Calculated properties

r2SCAN ΔSCF on r2SCAN+rVV10 geometries run on Ru(0001), with a quarter layer of O in hcp hollows (2×2), C atom (bonded to 3 H and B; C-B 1.64 Å) of intact adsorbed BMe3, coverage 0.99 per nm² (remark: its lab check passed, but had no case like this) finished: EB(C 1s) (EF = 0, calibrated to one experimental line) = 282.67 eV
r2SCAN ΔSCF on r2SCAN+rVV10 geometries run on α-cristobalite SiO₂(101) slab with single (Q3) silanols at a coverage of 4.9 nm⁻², C atom (in a molecule with no bond to the surface; bonded to 3 F and C; one of 2 alike) of intact adsorbed hexafluoroacetylacetone (enol), 0.61 nm⁻² coverage (remark: its lab check passed, but had no case like this) finished: C 1s core-level binding energy (CLBE, from the surface's pre-adsorption vacuum level, aligned to one measured peak) = 298.78 eV
ωB97M-V with measured sublimation enthalpies run on reaction MoO2Cl2(g) + CH3OH(g) → Mo(s) + CO2(g) + 2 HCl(g) + H2O(g) (remark: this method missed its lab check) finished: 298 K reaction enthalpy = -0.59 eV
PBE0-D3(BJ)/SMD//B3LYP-D4 run on Si-O bond hydrolysis (Al silicate cluster: Si(OH)₃-OAl(OH)₂(H₂O), acid: H₃O⁺, solvent: water), 3 additional explicit H₂O, etchant at 1 mol L⁻¹, associative reaction path (remark: this method missed its lab check; the change with temperature is unreliable; the metal has fewer neighbors than in many solids, so may react far more easily than its film; the metal may hold too few waters; forms with a further bridge, which can be much lower, were left out) finished: log10 of the per-bond transition state theory rate in s⁻¹ at 80 °C in 1 M etchant = 0.6, log10 of the per-bond transition state theory rate in s⁻¹ at 160 °C in 1 M etchant = 1.9
CCSD(T)//ωB97X-D3(BJ) run on homogeneous gas reaction HfF₄ + SiH₂ → Hf(SiH₂F)F₃ (bond insertion) (remark: the same calculation in ωB97M-V missed its lab check on transition metals' reaction enthalpies) finished: heat of reaction ΔH at 298 K = -113.6 kJ mol⁻¹
detailed balance with unit sticking on rev-vdW-DF2 run on N2 adsorbed on N/Ti-terminated TiN(100) (remark: this method missed its lab check on binding energies) finished: log10 of the thermal desorption rate constant k_des in s⁻¹ at 200 °C = 10.4, log10 of the thermal desorption rate constant k_des in s⁻¹ at 300 °C = 11.2, log10 of the thermal desorption rate constant k_des in s⁻¹ at 400 °C = 11.6
r2SCAN on r2SCAN+rVV10 geometries run on hydroxylated monoclinic ZrO2(-111), with 4.5 bridging OH per nm², C atom (in C6H4N3; bonded to H and 2 C; one of 4 alike) of reacted benzotriazole (split into C6H4N3 (on Zr) and H (on O)), coverage 0.75 per nm² (remark: other products may be lower) finished: initial-state Bader charge of C (no core hole) = -0.07 e, QTAIM charge of C in the presence of the core hole, including the hole's charge = -1.23 e, number of electrons gained by the adsorbate on core-hole formation from Bader analysis, which overestimates the charge transfer = 0.12, range (max − min) of C 1s shifts over like atoms in the initial-state approximation = 0.10 eV
HSE06 on r2SCAN geometries run on amorphous InGaZnO4, O atom (bonded to 2 Ga and 1 Zn; 2.74 Å from the defect) at an O vacancy holding two H (charge 0; as two H on metals; the missing O was bonded to 1 In, 1 Ga and 1 Zn; nearest metals Ga at 1.8 Å, Zn at 2.2 Å, In at 2.3 Å, Zn at 2.8 Å and Ga at 3.6 Å) (remark: such values missed their lab check; a learned potential made the glass; includes a lasting rearrangement of the glass) finished: nuclear quadrupole coupling constant C_Q of ¹⁷O = 4.95 MHz
rev-vdW-DF2//r2SCAN+rVV10 run on CoCl₂(101̄4) facet, reaction Co* + Cl* + Hhfac(g) → Co(hfac)* + HCl(g) at a top Co atom (originally bonded to 5 Cl), cell area 1.49 nm² (remark: not checked against measurements) finished: ligand-uptake reaction energy = 0.50 eV
r2SCAN+rVV10 run on HfO₂ with an amorphous structure, reaction Hf-O + NH3 → Hf-NH2 + H-O of one molecule with one Hf-O bond, at one representative 2.2 Å Hf–O bond, attacked Hf coordinated by 6 O, leaving O by 4 Hf at 99°, 102° and 105° to that bond (remark: a learned potential made the glass; other bonds change too) finished: ZPE correction to the energy of the reactant complex (relative to the isolated molecule and pristine glass) = 0.15 eV
r2SCAN+rVV10//rev-vdW-DF2 run on reaction Ir(cyclo[C(CHCH3)CHCHCHCH])(cod)* → Ir(cod)* + cyclo[C(CHCH3)CHCHCHCH]* on Si-terminated IrSi(011) (axes b < a < c), cod: 1,5-cyclooctadiene (remark: this method puts whole depositions too far uphill) finished: reaction energy relative to isolated adsorbed species, without coadsorbate interactions = -1.15 eV
ωB97M(2) with measured sublimation enthalpies and rev-vdW-DF2's formation energy of the solid run on reaction Ti(N(CH3)2)4(g) + Al(CH3)3(g) → TiAl(s) + 4 HCN(g) + 1/2 H2(g) + 7 CH4(g) (remark: the same calculation in ωB97M-V missed its lab check) finished: 298 K reaction enthalpy = 2.25 eV